r²SCAN gives BaPd$_{4}$Ge$_{4}$ (I422) an average volume per atom of 20.3 A^3/atom. r²SCAN gives CsCuAu2Te2 (Cccm) a mass per unit volume of 7.67 g/cm3, an energy relative to competing phases of 54 meV/atom and a cohesive energy per atom of 3.07 eV/atom. r²SCAN predicts that MnVO$_{4}$ (P2/c) has an E$_{f}$ of -2.31 eV/atom. r²SCAN predicts that CrCoB (Pnma) has an E$_{f}$ of -0.22 eV/atom. r2SCAN+rVV10 gives CsSnBrCl$_{2}$ (P4/mbm) a mass per unit volume of 3.88 g/cm3, an energy relative to competing phases of 14 meV/atom and a cohesive energy per atom of 3.26 eV/atom. r2SCAN+rVV10 gives K$_{2}$AsH (Cmcm) a magnetization M of 0.00 μB per atom. r2SCAN+U gives MnBO$_{3}$ (C2/c) an E$_{f}$ of -2.34 eV/atom. r²SCAN predicts that YBeScO$_{4}$ (Pnma) has a mass per unit volume of 4.22 g/cm3, an energy relative to competing phases of 22 meV/atom and a cohesive energy per atom of 6.92 eV/atom.